DFT results

tetragonal Mg$_{2}$NiCu (P4/mmm, #123) was studied in r2SCAN, where its magnetic moment equals 0.0 μB per atom.
fresnoite-type Ba$_{2}$VSi$_{2}$O$_{8}$ was studied in r2SCAN+U, where its magnetic moment equals 0.0 μB per atom.
Tl3MnPu2Se6 (C2/m) was studied in r2SCAN+rVV10, where its magnetic moment equals 1.2 μB per atom.
Within r2SCAN+U, PbNiSi2O6 (C2/c) is found to have a magnetic moment of 0.0 μB per atom.
Within r2SCAN, tetragonal Li$_{2}$AgF$_{6}$ (P4$_{2}$/mnm, #136) is found to have a magnetic moment of 0.0 μB per atom.
Within r2SCAN, hexagonal Nb$_{3}$MoS$_{6}$ (P6$_{3}$22, #182) is found to have a magnetic moment of 0.0 μB per atom.
K3U2NpO9 (P-3m1) was studied in r2SCAN+U, where its magnetic moment equals 0.0 μB per atom.
Within r2SCAN+U, MgNiTi(PO4)3 (R3c) is found to have a magnetic moment of 0.1 μB per atom.
K2UCl4F2 (P-1) was studied in r2SCAN+U, where its magnetic moment equals 0.2 μB per atom.
Within r2SCAN+rVV10, UPdBa2S5 (Cmc21) is found to have a magnetic moment of 0.1 μB per atom.
monoclinic MnRh$_{2}$Ir$_{8}$ (C2/m, #12) was studied in r2SCAN, where its magnetic moment equals 0.2 μB per atom.
Co4AsP3 (Pm) was studied in r2SCAN, where its magnetic moment equals 0.2 μB per atom.